DFT results

compound; space group; theory; remark; highest Γ-point phonon frequency [cm^-1]
Ga2Al3As4Sb; No. 44; GGA-PBEsol; without LO-TO splitting; 371